Computed values

We ran r2SCAN on Gd3ScO6 in Cmc21 and found that its O 2p electron count per atom (filled states) is 4.9 and its DOS-weighted average of E − E_VBM over occupied O 2p states is -1.73 eV. We ran r2SCAN+rVV10 on ThH2P2O6 in #164 and found that its P 3p electron count per atom (filled states) is 1.4, its DOS-weighted average of E − E_VBM over occupied P 3p states is -4.92 eV, its O 2p electron count per atom (filled states) is 4.9 and its DOS-weighted average of E − E_VBM over occupied O 2p states is -2.33 eV. When C7H3Cl2N in #12 is calculated with r2SCAN+rVV10, the Cl 3p electron count per atom (filled states) is 5.0 and the DOS-weighted average of E − E_VBM over occupied Cl 3p states is -2.97 eV. When NaCdCl3 in R-3 is calculated with r2SCAN+rVV10, the Cd 4d electron count per atom (filled states) is 10, the DOS-weighted average of E − E_VBM over occupied Cd 4d states is -6.22 eV, the Cl 3p electron count per atom (filled states) is 5.7 and the DOS-weighted average of E − E_VBM over occupied Cl 3p states is -1.12 eV. When SnInNb14 in #65 is calculated with r2SCAN, the Nb 4d electron count per atom (filled states) is 4.2, the centre of gravity of the occupied Nb 4d states with respect to the Fermi energy is -1.71 eV, the In 5s electron count per atom (filled states) is 1.0, the centre of gravity of the occupied In 5s states with respect to the Fermi energy is -6.50 eV, the In 5p electron count per atom (filled states) is 2.3 and the centre of gravity of the occupied In 5p states with respect to the Fermi energy is -2.70 eV. We ran r2SCAN+rVV10 on InHg2RbCl8 in #2 and found that its In 5p electron count per atom (filled states) is 1.4, its Cl 3p electron count per atom (filled states) is 5.5 and its DOS-weighted average of E − E_VBM over occupied Cl 3p states is -1.47 eV. We ran r2SCAN+U on NiSb2O4 in #135 and found that its Ni 3d electron count per atom (filled states) is 8.2, its DOS-weighted average of E − E_VBM over occupied Ni 3d states is -2.56 eV, its Sb 5s electron count per atom (filled states) is 1.5, its DOS-weighted average of E − E_VBM over occupied Sb 5s states is -6.37 eV, its Sb 5p electron count per atom (filled states) is 1.6 and its DOS-weighted average of E − E_VBM over occupied Sb 5p states is -3.67 eV. We ran r2SCAN on NiTaAs in #62 and found that its As 4p electron count per atom (filled states) is 3.7 and its centre of gravity of the occupied As 4p states with respect to the Fermi energy is -5.87 eV.